Relaxed structures from a DFT study of these cases:
- a Si dangling bond (backed by one Ge, one O and one Si) with Sb in place of the Si near the interface of HfO2/SiO2 on Si0.5Ge0.5(001) strained to Si
- a Si dangling bond (backed by one Ge, one O and one Si) near the interface of HfO2/SiO2 on Si0.5Ge0.5(001) strained to Si

They can include metastable forms and reference structures, such as a clean host or a free molecule. Learned potentials proposed many of the starting structures, and made any amorphous part.

A periodic cell (Ge40H3Hf33O130SbSi81, charge -1, net moment 1 μB), relaxed in r2SCAN:
288
Lattice="10.8885 0 0 0 10.8885 0 1.0953 -0.3708 38.3968" pbc="T T T"
O 8.326 8.128 0.036
Si 9.472 9.278 0.138
Si 4.045 3.866 0.162
Si 1.984 7.062 0.244
Si 4.05 9.442 0.231
Si 1.608 1.746 0.275
Si 7.225 6.975 0.349
Si 7.497 1.815 0.431
Si 9.131 3.624 0.438
Si 0.218 8.12 1.437
Si 2.848 0.099 1.497
Si 5.659 2.76 1.544
Ge 5.618 8.234 1.536
Si 8.492 0.051 1.571
Si 3.043 5.497 1.576
Ge 0.088 2.808 1.68
Si 8.324 5.42 1.682
Si 4.269 1.39 2.913
Si 9.778 6.803 2.938
Ge 1.555 9.526 2.89
Ge 7.033 9.612 2.949
Ge 1.571 4.208 2.982
Ge 4.334 6.847 3.034
Ge 9.767 1.327 3.112
Ge 6.944 4.099 3.068
Si 5.603 0.039 4.349
Si 2.934 2.756 4.311
Si 8.403 8.182 4.301
Si 8.375 2.745 4.423
Si 0.194 5.511 4.409
Si 2.939 8.233 4.36
Ge 0.274 -0.038 4.459
Ge 5.653 5.495 4.504
Ge 1.634 1.423 5.811
Ge 6.996 1.371 5.771
Ge 4.208 4.101 5.808
Si 9.746 4.116 5.784
Ge 1.592 6.864 5.773
Ge 7.086 6.89 5.832
Ge 9.693 9.514 5.799
Si 4.29 9.564 5.777
Si 2.976 0.033 7.198
Si 8.374 0.039 7.183
Ge 5.636 2.752 7.199
Si 11.079 2.758 7.185
Si 2.925 5.517 7.207
Si 8.427 5.468 7.196
Ge 0.207 8.184 7.229
Si 5.635 8.216 7.196
Ge 4.286 1.393 8.645
Si 9.721 1.394 8.564
Ge 1.577 4.13 8.58
Ge 7.034 4.134 8.599
Si 4.302 6.834 8.595
Ge 1.592 9.587 8.618
Ge 7.041 9.556 8.593
Ge 9.723 6.82 8.659
Ge 5.702 0.043 10.049
Si 11.035 0.037 9.968
Si 8.368 2.719 9.977
Si 2.971 2.831 10.003
Si 5.652 5.482 9.994
Si 2.963 8.188 9.986
Si 8.385 8.222 10.041
Ge 11.107 5.455 10.071
Ge 1.563 1.423 11.274
Si 4.353 4.14 11.425
Ge 9.643 4.087 11.42
Ge 7.027 6.823 11.421
Ge 1.61 6.873 11.447
Ge 4.321 9.531 11.417
Si 9.713 9.593 11.425
Ge 7.063 1.415 11.509
Si 2.945 0.107 12.652
Ge 11.035 2.673 12.759
Si 3.02 5.511 12.8
Si 11.053 8.227 12.79
Si 8.371 -0.02 12.92
Si 5.661 2.783 12.885
Si 8.35 5.47 12.864
Ge 5.689 8.18 12.916
Ge 1.597 4.095 14.013
Ge 1.634 9.615 14.031
Si 4.281 1.33 14.148
Si 9.749 6.85 14.176
Ge 9.734 1.322 14.308
Ge 7.028 4.107 14.352
Ge 4.217 6.88 14.378
Ge 7.054 9.541 14.469
Si 2.663 2.508 15.358
Si 0.559 0.198 15.503
Si 3.282 8.799 15.522
Si 5.075 10.453 15.51
Si 8.768 3.017 15.624
Sb 0.659 5.835 15.65
Si 5.867 5.77 15.638
Si 8.276 7.839 15.75
O 1.605 1.387 15.912
O 7.052 6.809 16.069
O 9.811 4.067 16.184
O 3.109 3.29 16.72
O 8.056 2.136 16.837
H 5.323 0.055 16.898
O 11.219 10.278 16.921
O 2.534 8.722 17.017
O 5.146 5.418 17.062
O 8.947 8.079 17.248
Si 1.301 9.369 17.867
Si 2.588 3.362 18.249
Si 7.803 2.673 18.332
O 6.418 3.513 18.294
O 1.053 3.92 18.359
O 10.011 5.899 18.353
Si 5.288 4.647 18.458
Si 9.806 7.493 18.5
O 11.248 8.234 18.543
O 2.701 1.887 18.891
O 9.167 3.412 18.859
Si 10.462 4.426 18.879
O 3.786 4.233 18.953
O 1.96 10.244 19.066
O 7.408 1.457 19.306
O 5.92 5.577 19.635
Si 2.083 0.763 19.851
O 9.022 7.758 19.941
O 0.589 1.299 20.229
O 6.686 10.035 20.327
O 10.719 4.657 20.477
Si 7.545 0.518 20.584
O 9.148 0.251 20.757
Si 6.386 5.174 21.13
O 2.95 0.592 21.206
Si 10.403 1.033 21.376
O 7.834 4.533 21.422
Si 9.213 7.983 21.534
Hf 6.011 8.775 21.648
O 5.292 4.136 21.771
O 6.379 6.643 21.847
O 10.372 8.949 21.924
O 7.105 1.176 21.989
O 3.263 5.75 21.997
Hf 9.749 4.46 22.095
O 10.034 2.406 22.239
O 4.151 8.226 22.225
O 9.347 6.567 22.386
O 7.871 8.543 22.381
O 2.854 3.139 22.507
Si 3.899 4.356 22.522
O 1.553 7.684 22.488
O 11.058 0.276 22.659
Si 3.019 7.175 22.703
O 5.403 10.264 22.91
Hf 3.159 1.026 23.112
O 11.301 4.802 23.458
Hf 0.7 9.232 23.452
Hf 7.603 6.609 23.64
O 2.595 9.949 23.621
Hf 6.589 0.834 23.866
O 4.916 1.95 23.911
O 1.602 1.802 24.067
O 6.478 4.992 24.148
O 3.852 4.592 24.181
Hf 10.443 1.538 24.271
O 8.417 1.971 24.344
O 8.869 4.86 24.285
O 3.354 7.197 24.379
O 5.894 7.6 24.361
Hf 4.451 9.179 24.449
Hf 1.854 3.819 24.49
Hf 10.441 6.023 25.045
O 11.47 7.825 24.99
O 8.739 7.443 25.101
O 10.643 10.599 25.058
O 6.233 10.132 25.224
Hf 7.521 3.6 25.333
Hf 5.054 5.917 25.308
O 3.732 0.329 25.39
O 11.009 3.068 25.582
O 1.39 5.474 25.783
O 6.59 1.66 25.879
Hf 4.554 2.195 26.042
O 2.728 3.005 26.224
O 5.603 4.005 26.265
Hf 2.165 7.31 26.331
O 3.727 8.763 26.357
O 6.712 6.269 26.65
O 3.771 6.016 26.833
O 8.617 9.765 26.846
O 9.805 5.993 26.926
Hf 6.834 -0.248 27.082
Hf 8.314 7.579 27.095
Hf 10.537 10.416 27.109
O 1.47 0.77 27.175
O 8.011 3.751 27.23
O 1.295 9.116 27.193
Hf 3.037 10.468 27.226
O 9.941 1.448 27.362
Hf 0.955 2.711 27.475
O 4.702 0.89 27.682
O 6.509 8.812 27.882
Hf 6.525 4.909 28.213
O 9.989 7.942 28.339
O 1.953 6.896 28.394
O 7.283 1.129 28.52
O 10.407 3.911 28.523
O 2.256 3.788 28.642
Hf 8.893 2.494 28.7
O 4.919 3.667 28.788
Hf 3.394 5.469 28.815
O 8.04 6.166 28.869
Hf 9.973 5.854 29.067
O 5.24 6.386 29.171
O 2.787 9.713 29.191
O 10.635 10.33 29.199
Hf 0.848 8.509 29.3
Hf 5.614 1.877 29.529
O 0.945 1.864 29.673
O 7.316 3.467 29.728
Hf 5.785 8.322 29.711
O 5.427 10.48 29.985
O 3.747 1.502 30.224
O 11.081 6.936 30.436
Hf 2.377 2.968 30.522
O 9.297 1.879 30.595
O 2.922 5.112 30.704
O 7.401 8.201 30.692
Hf 3.623 10.357 30.842
Hf 10.918 0.488 30.907
O 9.556 4.663 31.057
O 4.421 8.464 31.209
O 0.938 9.358 31.21
O 5.868 2.505 31.562
Hf 7.947 3.242 31.717
O 1.965 0.853 31.927
O 1.075 3.685 31.972
Si 10.595 4.499 32.274
Si 7.731 8.402 32.261
O 3.521 3.38 32.394
O 7.097 4.928 32.4
O 9.191 7.841 32.526
Hf 11.184 7.866 32.466
O 9.9 0.092 32.599
O 2.413 7.21 32.581
O 7.482 9.95 32.633
Si 4.851 2.601 32.84
Hf 2.53 5.181 32.783
O 7.823 1.703 32.946
O 11.253 5.809 32.941
O 3.235 9.836 33.019
O 6.52 7.589 33.078
Si 8.427 0.245 33.244
O 4.281 1.116 33.208
Si 2.769 0.473 33.314
O 4.747 5.941 33.264
Hf 4.077 7.949 33.279
O 9.779 3.578 33.372
Si 6.397 5.936 33.417
O 5.46 3.321 34.17
O 11.215 8.721 34.254
O 1.947 0.775 34.633
O 2.46 5.201 34.743
O 7.207 5.841 34.83
O 8.28 0.067 34.867
Si 10.003 3.433 35.038
O 3.437 7.617 35.134
O 11.528 2.877 35.378
O 3.505 2.546 35.641
O 8.801 2.514 35.566
O 9.668 4.918 35.563
O 9.28 7.47 35.562
Si 5.133 2.802 35.702
Si 10.778 8.142 35.691
O 6.212 1.568 35.83
Si 1.978 1.954 35.76
Si 8.516 6.058 35.786
Si 2.464 6.454 35.766
Si 7.825 1.244 35.878
O 11.843 6.978 36.045
O 5.471 3.802 36.945
O 10.844 9.223 36.932
O 1.894 1.257 37.218
O 2.893 5.892 37.228
O 7.917 5.963 37.291
O 8.163 0.789 37.377
H 5.751 9.619 37.383
H 10.695 3.664 37.496
O 4.029 7.95 38.197
O 3.954 2.382 38.386

A periodic cell (Ge40H3Hf33O130SbSi81, charge -1, net moment 1 μB), relaxed in r2SCAN:
288
Lattice="10.8885 0 0 0 10.8885 0 1.0953 -0.3708 38.3968" pbc="T T T"
O 8.334 8.12 0.035
Si 9.48 9.271 0.144
Si 4.052 3.86 0.164
Si 4.056 9.437 0.235
Si 1.614 1.741 0.274
Si 1.992 7.057 0.251
Si 7.503 1.809 0.438
Si 9.138 3.617 0.439
Si 7.232 6.969 0.351
Si 0.222 8.111 1.444
Si 2.851 0.092 1.498
Si 5.661 2.753 1.548
Ge 5.625 8.229 1.538
Si 8.501 0.043 1.574
Si 3.05 5.487 1.581
Ge 0.094 2.801 1.68
Si 8.327 5.411 1.683
Si 4.271 1.386 2.911
Si 9.779 6.793 2.938
Ge 1.558 9.521 2.892
Ge 7.041 9.607 2.949
Ge 1.573 4.201 2.984
Ge 4.339 6.842 3.034
Ge 9.772 1.321 3.114
Ge 6.945 4.093 3.071
Si 5.594 0.023 4.338
Si 2.939 2.748 4.303
Si 8.41 8.174 4.294
Si 8.376 2.737 4.418
Si 0.182 5.492 4.407
Si 2.942 8.227 4.354
Ge 0.278 -0.043 4.462
Ge 5.656 5.491 4.506
Ge 1.641 1.421 5.814
Ge 6.991 1.359 5.758
Ge 4.206 4.094 5.802
Si 9.736 4.102 5.792
Ge 1.585 6.85 5.759
Ge 7.091 6.889 5.834
Ge 9.692 9.507 5.795
Si 4.286 9.556 5.775
Si 2.978 0.019 7.195
Si 8.367 0.026 7.173
Ge 5.628 2.739 7.187
Si 11.067 2.739 7.185
Si 2.916 5.505 7.195
Si 8.417 5.453 7.2
Si 5.622 8.206 7.192
Ge 11.089 8.168 7.218
Ge 4.281 1.387 8.64
Si 9.706 1.376 8.56
Ge 1.568 4.118 8.572
Ge 7.015 4.12 8.596
Si 4.285 6.826 8.579
Ge 1.588 9.572 8.601
Ge 7.029 9.552 8.586
Ge 9.71 6.817 8.654
Si 11.009 -0.005 9.949
Ge 5.691 0.034 10.046
Si 8.354 2.703 9.961
Si 2.958 2.817 9.995
Si 5.61 5.459 9.981
Si 2.963 8.185 9.967
Si 8.368 8.215 10.031
Ge 11.097 5.447 10.057
Ge 1.552 1.379 11.237
Si 4.325 4.12 11.441
Ge 9.629 4.078 11.394
Ge 6.984 6.817 11.387
Ge 1.606 6.873 11.423
Ge 4.306 9.525 11.414
Si 9.684 9.578 11.435
Ge 7.054 1.407 11.509
Si 2.93 0.095 12.648
Ge 11.02 2.634 12.698
Si 3.005 5.521 12.796
Si 8.311 5.463 12.807
Si 11.053 8.221 12.777
Si 8.351 -0.036 12.927
Si 5.637 2.76 12.886
Ge 5.674 8.177 12.911
Ge 1.595 4.038 13.947
Ge 1.617 9.615 14.039
Si 9.675 6.861 14.117
Si 4.262 1.313 14.157
Ge 9.739 1.31 14.287
Ge 6.997 4.127 14.323
Ge 4.21 6.879 14.381
Ge 7.036 9.537 14.477
Si 2.654 2.5 15.361
Si 0.545 0.195 15.517
Si 8.743 3.025 15.544
Si 3.262 8.792 15.534
Si 5.051 10.434 15.517
Si 5.852 5.768 15.648
Sb 11.226 5.512 15.657
Si 8.255 7.841 15.753
O 1.576 1.399 15.922
O 9.817 4.111 16.104
O 7.044 6.798 16.081
O 3.073 3.31 16.715
O 8.133 2.219 16.84
H 5.284 0.026 16.911
O 11.211 10.279 16.938
O 2.491 8.677 17.015
O 5.15 5.394 17.072
O 8.96 8.041 17.242
Si 1.292 9.365 17.882
Si 2.6 3.357 18.263
O 6.467 3.529 18.315
Si 7.856 2.699 18.354
O 1.069 3.941 18.396
O 10.041 5.887 18.372
Si 5.312 4.642 18.478
Si 9.804 7.487 18.52
O 11.238 8.236 18.563
O 2.698 1.874 18.882
O 9.226 3.432 18.874
O 3.816 4.202 18.961
Si 10.507 4.45 18.99
O 1.974 10.239 19.064
O 7.47 1.45 19.282
O 5.925 5.585 19.649
Si 2.092 0.756 19.863
O 9.014 7.745 19.949
O 0.596 1.29 20.235
O 6.697 10.043 20.317
Si 7.562 0.52 20.581
O 10.76 4.695 20.56
O 9.161 0.241 20.767
Si 6.401 5.179 21.146
O 2.964 0.593 21.21
Si 10.414 1.027 21.39
O 7.848 4.523 21.407
Si 9.217 7.982 21.546
Hf 6.02 8.784 21.65
O 5.306 4.14 21.781
O 6.404 6.648 21.856
O 10.392 8.937 21.914
O 7.111 1.191 21.973
O 3.278 5.747 22.005
O 10.046 2.404 22.241
Hf 9.736 4.452 22.161
O 4.164 8.222 22.209
O 9.341 6.568 22.396
O 7.883 8.559 22.387
O 2.868 3.137 22.512
Si 3.912 4.354 22.536
O 1.569 7.681 22.489
O 11.063 0.268 22.671
Si 3.035 7.176 22.706
O 5.421 10.264 22.906
Hf 3.174 1.028 23.128
O 11.31 4.804 23.48
Hf 0.713 9.224 23.455
O 2.604 9.946 23.616
Hf 7.609 6.631 23.666
Hf 6.61 0.84 23.864
O 4.939 1.953 23.904
O 1.607 1.802 24.07
O 3.865 4.589 24.194
O 6.491 5.004 24.154
Hf 10.455 1.529 24.293
O 8.431 1.979 24.338
O 8.88 4.863 24.284
O 3.371 7.201 24.38
O 5.904 7.613 24.37
Hf 1.865 3.816 24.508
Hf 4.459 9.192 24.459
O 11.485 7.822 24.994
Hf 10.455 6.025 25.066
O 8.758 7.451 25.117
O 10.657 10.59 25.067
O 6.239 10.142 25.226
Hf 7.521 3.6 25.343
Hf 5.064 5.922 25.318
O 3.738 0.331 25.378
O 11.018 3.067 25.592
O 1.404 5.475 25.798
O 6.603 1.668 25.875
Hf 4.558 2.196 26.035
O 2.731 3.007 26.24
O 5.61 4.01 26.27
Hf 2.178 7.313 26.344
O 3.739 8.766 26.363
O 6.725 6.272 26.652
O 3.783 6.021 26.841
O 9.815 5.993 26.94
O 8.62 9.771 26.854
Hf 6.826 -0.245 27.09
Hf 8.322 7.59 27.112
Hf 10.541 10.412 27.122
O 1.476 0.77 27.18
O 8.021 3.756 27.233
O 1.303 9.116 27.199
Hf 3.046 10.473 27.231
O 9.948 1.447 27.364
Hf 0.964 2.71 27.49
O 4.725 0.887 27.677
O 6.524 8.806 27.887
Hf 6.535 4.915 28.221
O 9.998 7.949 28.346
O 1.967 6.9 28.403
O 7.294 1.132 28.521
O 10.414 3.912 28.53
Hf 8.901 2.493 28.704
O 2.262 3.794 28.652
O 4.923 3.684 28.802
Hf 3.408 5.469 28.827
O 8.048 6.173 28.877
Hf 9.98 5.853 29.078
O 5.252 6.391 29.177
O 2.792 9.719 29.196
O 10.644 10.333 29.207
Hf 0.859 8.51 29.308
Hf 5.622 1.883 29.523
O 0.953 1.866 29.676
O 7.325 3.471 29.729
Hf 5.797 8.326 29.718
O 5.439 10.482 29.983
O 3.755 1.504 30.217
O 11.091 6.937 30.441
Hf 2.387 2.969 30.528
O 9.305 1.88 30.599
O 2.931 5.115 30.712
O 7.413 8.203 30.697
Hf 3.635 10.36 30.844
Hf 10.928 0.489 30.914
O 9.565 4.665 31.061
O 4.43 8.467 31.212
O 0.944 9.359 31.217
O 5.877 2.507 31.561
Hf 7.955 3.242 31.721
O 1.977 0.853 31.926
O 1.083 3.683 31.977
Si 10.603 4.499 32.28
Si 7.74 8.402 32.267
O 3.529 3.378 32.397
O 7.104 4.929 32.4
O 9.2 7.84 32.532
Hf 11.193 7.866 32.474
O 9.908 0.096 32.604
O 2.421 7.209 32.587
O 7.491 9.95 32.638
Si 4.862 2.6 32.84
Hf 2.539 5.18 32.791
O 7.828 1.702 32.949
O 11.262 5.808 32.946
O 3.241 9.835 33.021
O 6.528 7.589 33.081
Si 8.434 0.246 33.249
O 4.292 1.113 33.203
Si 2.779 0.473 33.315
O 4.754 5.941 33.267
Hf 4.084 7.949 33.284
O 9.785 3.577 33.375
Si 6.404 5.936 33.419
O 5.469 3.318 34.171
O 11.223 8.722 34.26
O 1.954 0.776 34.631
O 2.471 5.199 34.749
O 7.216 5.839 34.83
O 8.289 0.067 34.871
Si 10.009 3.431 35.041
O 3.446 7.615 35.139
O 11.535 2.875 35.378
O 3.513 2.544 35.638
O 8.807 2.513 35.569
O 9.676 4.917 35.565
O 9.288 7.468 35.563
Si 5.14 2.8 35.704
Si 10.786 8.14 35.696
O 6.219 1.564 35.83
Si 1.985 1.953 35.76
Si 8.523 6.056 35.789
Si 2.473 6.452 35.772
Si 7.832 1.243 35.883
O 11.851 6.975 36.044
O 5.479 3.799 36.947
O 10.854 9.218 36.938
O 1.901 1.254 37.216
O 2.899 5.889 37.233
O 7.923 5.96 37.292
O 8.169 0.787 37.382
H 5.756 9.617 37.388
H 10.702 3.66 37.498
O 4.036 7.944 38.199
O 3.96 2.376 38.382

A periodic cell (Ge40H3Hf33O130SbSi81, charge -2), relaxed in r2SCAN:
288
Lattice="10.8885 0 0 0 10.8885 0 1.0953 -0.3708 38.3968" pbc="T T T"
O 8.37 8.148 0.03
Si 9.513 9.305 0.13
Si 4.085 3.893 0.159
Si 2.028 7.093 0.242
Si 4.096 9.471 0.243
Si 1.647 1.773 0.285
Si 7.536 1.843 0.435
Si 9.176 3.654 0.446
Si 7.266 7.001 0.355
Si 0.266 8.159 1.439
Si 2.894 0.13 1.51
Ge 5.668 8.269 1.55
Si 8.542 0.082 1.575
Si 5.705 2.796 1.553
Si 3.093 5.529 1.576
Ge 0.136 2.845 1.693
Si 8.373 5.453 1.692
Si 4.319 1.426 2.928
Si 9.83 6.843 2.945
Ge 1.605 9.559 2.905
Ge 1.626 4.246 2.993
Ge 4.385 6.877 3.044
Ge 7.086 9.648 2.963
Ge 9.816 1.36 3.124
Ge 6.997 4.132 3.084
Si 2.991 2.796 4.329
Si 8.461 8.222 4.319
Si 5.659 0.079 4.368
Si 8.433 2.784 4.446
Si 0.254 5.557 4.419
Si 2.996 8.269 4.376
Ge 0.33 0.003 4.477
Ge 5.71 5.534 4.523
Ge 7.053 1.411 5.798
Ge 1.693 1.464 5.835
Ge 4.266 4.14 5.832
Si 9.814 4.164 5.803
Ge 1.653 6.904 5.799
Si 4.349 9.602 5.798
Ge 9.751 9.555 5.822
Ge 7.145 6.931 5.855
Si 3.039 0.074 7.227
Si 8.438 0.083 7.213
Si 0.259 2.812 7.211
Ge 5.698 2.797 7.231
Si 8.499 5.514 7.218
Si 2.991 5.56 7.238
Si 5.697 8.26 7.227
Ge 0.271 8.231 7.257
Si 9.79 1.451 8.586
Ge 1.653 4.172 8.621
Ge 7.109 4.183 8.621
Si 4.37 6.876 8.632
Ge 7.109 9.598 8.63
Ge 4.347 1.436 8.681
Ge 9.792 6.87 8.691
Ge 1.654 9.634 8.654
Si 11.102 0.106 9.997
Si 8.438 2.77 10.008
Si 5.74 5.529 10.027
Si 3.017 8.221 10.023
Ge 5.771 0.09 10.086
Si 3.055 2.881 10.059
Ge 0.29 5.503 10.105
Si 8.465 8.277 10.085
Ge 1.625 1.485 11.329
Ge 4.383 9.572 11.439
Ge 9.71 4.137 11.46
Si 4.459 4.193 11.474
Ge 1.672 6.909 11.503
Ge 7.12 6.863 11.467
Si 9.796 9.665 11.46
Ge 7.136 1.469 11.55
Si 3.017 0.153 12.683
Ge 11.104 2.754 12.828
Si 3.085 5.529 12.843
Si 11.1 8.266 12.832
Si 8.454 5.521 12.938
Ge 5.76 8.221 12.929
Si 8.442 0.045 12.972
Si 5.772 2.837 12.965
Ge 1.711 9.636 14.041
Ge 1.655 4.171 14.106
Si 4.354 1.374 14.183
Si 9.851 6.895 14.259
Ge 9.82 1.382 14.385
Ge 4.289 6.919 14.383
Ge 7.172 4.158 14.473
Ge 7.104 9.589 14.485
Si 2.719 2.527 15.393
Si 0.638 0.197 15.525
Si 3.342 8.814 15.54
Si 5.127 10.489 15.55
Sb 0.955 6.128 15.608
Si 5.913 5.818 15.685
Si 8.311 7.892 15.772
O 1.683 1.38 15.945
Si 8.798 2.928 15.858
O 7.084 6.869 16.125
O 3.16 3.279 16.766
O 9.834 3.77 16.769
H 5.4 0.094 16.931
O 7.89 1.992 16.873
O 11.266 10.255 16.922
O 2.605 8.743 17.042
O 5.135 5.468 17.078
O 8.962 8.194 17.259
Si 1.328 9.329 17.873
O 6.069 3.296 18.166
Si 2.484 3.365 18.247
O 9.855 5.876 18.182
Si 7.502 2.554 18.345
O 0.941 3.811 18.27
Si 10.179 4.26 18.428
Si 5.146 4.588 18.421
Si 9.805 7.451 18.445
O 11.275 8.164 18.509
O 2.689 1.898 18.922
O 8.749 3.406 18.939
O 3.628 4.328 18.959
O 1.954 10.215 19.084
O 7.117 1.348 19.334
O 5.962 5.397 19.581
Si 2.062 0.751 19.842
O 9.051 7.692 19.914
O 11.444 1.259 20.202
O 10.494 4.535 20.164
O 6.651 9.91 20.351
O 9.092 0.251 20.631
Si 7.469 0.421 20.575
Si 6.326 5.107 21.114
O 2.913 0.57 21.211
Si 10.336 1.007 21.313
Si 9.215 7.923 21.499
O 7.771 4.582 21.59
O 5.227 4.072 21.745
Hf 5.957 8.701 21.695
O 6.244 6.591 21.794
Hf 9.784 4.433 21.868
O 10.323 8.945 21.897
O 7.106 1.05 22.015
O 3.213 5.722 21.986
O 9.971 2.381 22.175
O 4.063 8.213 22.206
O 7.848 8.412 22.344
O 9.406 6.515 22.365
O 2.805 3.108 22.499
Si 3.848 4.326 22.508
O 1.479 7.643 22.493
O 10.961 0.254 22.621
Si 2.951 7.147 22.688
O 5.324 10.241 22.92
Hf 3.132 0.989 23.106
O 11.257 4.733 23.373
Hf 11.527 9.223 23.434
Hf 7.583 6.48 23.529
O 2.534 9.923 23.622
Hf 6.539 0.784 23.881
O 4.885 1.932 23.909
O 1.554 1.758 24.035
O 6.413 4.932 24.135
Hf 10.385 1.534 24.207
O 3.805 4.567 24.166
O 8.362 1.932 24.335
O 8.818 4.816 24.311
O 5.849 7.553 24.273
Hf 1.802 3.782 24.444
O 3.298 7.173 24.366
Hf 4.398 9.137 24.439
Hf 10.394 5.993 24.953
O 8.659 7.381 25.023
O 11.402 7.822 24.974
O 10.597 10.604 25.033
O 6.191 10.077 25.226
Hf 7.488 3.571 25.306
Hf 5.017 5.9 25.279
O 3.702 0.3 25.381
O 10.97 3.037 25.553
O 1.34 5.454 25.709
O 6.546 1.616 25.887
Hf 4.516 2.181 26.031
O 2.682 2.979 26.198
O 5.563 3.983 26.269
Hf 2.103 7.281 26.298
O 3.679 8.727 26.347
O 6.654 6.263 26.632
O 3.717 5.989 26.805
O 8.585 9.739 26.808
O 9.781 5.994 26.866
Hf 8.285 7.543 27.018
Hf 10.502 10.401 27.077
Hf 6.808 10.62 27.071
O 1.438 0.749 27.169
O 7.97 3.731 27.214
O 1.258 9.102 27.172
Hf 3.005 10.445 27.207
O 9.911 1.43 27.363
Hf 0.921 2.692 27.44
O 4.654 0.882 27.681
O 6.475 8.799 27.873
Hf 6.486 4.891 28.187
O 9.957 7.93 28.299
O 1.886 6.86 28.362
O 7.252 1.11 28.517
O 10.377 3.903 28.492
O 2.224 3.773 28.621
Hf 8.859 2.487 28.68
O 4.883 3.655 28.794
Hf 3.354 5.459 28.788
O 8.017 6.145 28.827
Hf 9.952 5.856 29.012
O 5.202 6.376 29.152
O 2.759 9.684 29.173
O 10.602 10.316 29.184
Hf 11.698 8.501 29.273
Hf 5.583 1.859 29.518
O 0.925 1.854 29.673
O 7.286 3.458 29.717
Hf 5.767 8.306 29.697
O 5.393 10.463 29.976
O 3.72 1.485 30.228
O 11.036 6.938 30.416
Hf 2.36 2.962 30.504
O 9.271 1.867 30.579
O 2.888 5.11 30.687
O 7.382 8.196 30.688
Hf 3.584 10.336 30.826
Hf 10.894 0.48 30.888
O 9.541 4.641 31.049
O 4.401 8.45 31.199
O 0.93 9.35 31.19
O 5.854 2.49 31.556
Hf 7.93 3.237 31.698
O 1.943 0.84 31.931
O 1.067 3.673 31.966
Si 10.585 4.487 32.262
Si 7.719 8.405 32.254
O 3.517 3.384 32.38
O 7.094 4.924 32.404
Hf 11.173 7.86 32.445
O 9.181 7.848 32.522
O 9.888 0.089 32.593
O 2.404 7.203 32.572
O 7.471 9.952 32.635
Si 4.841 2.598 32.834
Hf 2.517 5.176 32.772
O 7.818 1.707 32.944
O 11.245 5.803 32.919
O 3.229 9.832 33.013
O 6.514 7.589 33.078
Si 8.418 0.248 33.242
O 4.266 1.121 33.216
Si 2.758 0.469 33.312
O 4.747 5.939 33.266
Hf 4.072 7.943 33.263
O 9.787 3.576 33.378
Si 6.397 5.935 33.42
O 5.46 3.318 34.162
O 11.221 8.713 34.237
O 1.954 0.774 34.644
O 2.457 5.212 34.737
O 7.215 5.848 34.833
O 8.281 0.075 34.868
Si 10.014 3.439 35.038
O 3.436 7.629 35.123
O 11.538 2.879 35.385
O 8.812 2.521 35.569
O 3.515 2.556 35.644
O 9.676 4.925 35.565
O 9.29 7.48 35.558
Si 5.144 2.811 35.7
Si 10.789 8.151 35.683
O 6.223 1.577 35.835
Si 1.991 1.957 35.767
Si 8.526 6.067 35.789
Si 2.471 6.465 35.761
Si 7.837 1.254 35.885
O 11.849 6.984 36.046
O 5.494 3.82 36.934
O 10.866 9.24 36.916
O 1.922 1.272 37.232
O 2.92 5.923 37.225
O 7.941 5.985 37.3
O 8.185 0.809 37.386
H 5.798 9.653 37.397
H 10.739 3.696 37.503
O 4.082 7.976 38.194
O 3.993 2.406 38.385
